Simulation summary

Compound	Symmetry	Case	Functional	Remark	Result
4H-SiC	P63mc	O on C's site next to a vacancy of C, in its lowest form at each charge	DD-r2SCAN	not checked against measurements	relaxation volume (charge +1, Fermi level at the valence band top) -2.3 Å³; relaxation volume (charge +1, Fermi level at the conduction band bottom) -1.8 Å³; slope of the formation energy with tensile biaxial strain in the (001) plane (charge +1, Fermi level at the valence band top) 272 meV/%; slope of the formation energy with tensile strain under uniaxial stress along [100] (charge +1, Fermi level at the valence band top, minimum over orientations) -17 meV/%; slope of the formation energy with tensile strain under uniaxial stress along [100] (charge +1, Fermi level at the valence band top, maximum over orientations) 171 meV/%
monoclinic HfO2	P21/c	lead atom occupying a hafnium lattice site (Pb_Hf), ground-state configuration in each charge state	DD-r2SCAN	not checked against measurements	relaxation volume (charge -2, Fermi level at the valence band top) 17.6 Å³; relaxation volume (charge -2, Fermi level at the conduction band bottom) 15.1 Å³; slope of the formation energy with tensile biaxial strain in the (001) plane (charge -2, Fermi level at the valence band top) -350 meV/%; slope of the formation energy with tensile strain under uniaxial stress along [100] (charge -2, Fermi level at the valence band top) -182 meV/%
diamond cubic Si	Fd-3m	calcium interstitial (Ca_i), minimum-energy geometry along the jump path	PBEsol	the same calculation in r2SCAN missed its lab check	relaxation volume (charge +2, Fermi level at the valence band top) 23.3 Å³; relaxation volume (charge +2, Fermi level at the conduction band bottom) 17.2 Å³